Calculated properties

Within DFT-r2SCAN, Sc₄BBr₅ (C2/m) is found to have an average volume per atom of 23.6 Å^3/atom. Within DFT-r2SCAN, ScTiNi₄Al₂ (P4/mmm) is found to have a stiffness coefficient c11 of 275 GPa, a stiffness coefficient c12 of 81.8 GPa, a stiffness coefficient c13 of 125 GPa, a stiffness coefficient c33 of 221 GPa, a stiffness coefficient c44 of 89.8 GPa and a stiffness coefficient c66 of 50.1 GPa. Cu₃Se₂ (R3m) was studied in DFT-r2SCAN, where its ε″ (interband, 3 eV) equals 3.5 and its ε″ (interband, 5 eV) equals 7.9. Within DFT-r2SCAN, MgAgGa6 (Cmmm) is found to have an average Bader volume of Mg of 6.4 Å³, an average Bader volume of Ag of 20.5 Å³ and an average Bader volume of Ga of 19.8 Å³. Within r²SCAN shifted to the HSE06 gap, KNb3O6(SeO3)2 (Pbcm) is found to have a refractive index at 589 nm for light polarized along a of 2.12, an index of refraction for b-polarized light (589 nm) of 2.04 and a refractive index along the c axis at 589 nm of 2.15. RhAgZn₂ (P4/mmm) was studied in DFT-r2SCAN, where its mean ε2 over 800–2500 nm (interband only, no Drude term) equals 30. SrAu₄Ga₄ (P4₂/nmc) was studied in DFT-r2SCAN, where its Ga quadrupolar coupling constant C_Q (absolute value) equals 8.93 MHz and its maximum gallium nuclear quadrupole resonance (NQR) frequency equals 4.57 MHz. Within DFT-r2SCAN, PdCu4Ag (Cmmm) is found to have a ħω_p (intraband, unscreened) of 7.05 eV, a lowest unscreened intraband plasma energy over electric-field directions of 6.77 eV, a −ε′/ε″ (633 nm) of 0.80, a solar-weighted absorptance of an optically thick sample of 27 %, a visible transmittance T_vis at a film thickness of 10 nm of 32 % and a spectral width of the hyperbolic regime of 0.00 eV. Within DFT-r2SCAN, Au₁₂Zn₆Ge (R3̄) is found to have an ω_p of 5.53 eV, an RMS Fermi velocity of 8.55 ×10⁵ m/s, a ρ_0 × λ of 14.5 ×10⁻¹⁶ Ω m², a minimum plasma energy ħω_p of 5.14 eV, a max. plasma freq. of 6.23 eV and a ρλ along the most favorable axis of 12.0 ×10⁻¹⁶ Ω m². Within r²SCAN+rVV10, ZrTe₂ (R3̄m) is found to have a B_0 of 25 GPa. Within DFT-r2SCAN, YNiCu11 (C2/m) is found to have a stiffness coefficient c44 of 86.0 GPa, a stiffness coefficient c55 of 49.2 GPa, a stiffness coefficient c66 of 43.0 GPa, a stiffness coefficient c15 of -4.1 GPa, a stiffness coefficient c25 of -1.3 GPa and a stiffness coefficient c35 of 1.2 GPa. Within r²SCAN shifted to the HSE06 gap, Y₆CrSi₂S₁₄ (P1) is found to have a refractive index n for 589 nm light polarised at 54° to the c axis of 2.60, a RI at 589 nm (vibration direction 23° from b) of 2.63 and a refractive index n at 33° from [100] (λ = 589 nm) of 2.75.